First-principles data

1. monoclinic Zn(OH)2·H2O (Cc): r2SCAN electronic part of the relative permittivity (ε_el) 2.52, lowest Γ-point optical vibrational wavenumber 111 cm^-1, maximum zone-center phonon frequency with LO-TO splitting 3459 cm^-1, mean polar phonon frequency 212 cm^-1
2. trigonal Cu2SnSiSe4 (P3121): r2SCANh electronic part of the relative permittivity (ε_el) 8.36, lowest Γ-point optical vibrational wavenumber 29 cm^-1, maximum zone-center phonon frequency with LO-TO splitting 433 cm^-1
3. trigonal Pb4La4Ti7O24 (P3): r2SCANh electronic part of the relative permittivity (ε_el) 5.96, lowest Γ-point optical vibrational wavenumber -88 cm^-1, maximum zone-center phonon frequency with LO-TO splitting 805 cm^-1
4. monoclinic WMoO6 (Pc): r2SCAN+U electronic part of the relative permittivity (ε_el) 5.30, lowest optic-mode frequency ω_opt,min 42 cm^-1, maximum zone-center phonon frequency with LO-TO splitting 1050 cm^-1, maximum principal refractive index n_max 2.41, largest principal Born effective charge of Mo 8.55 e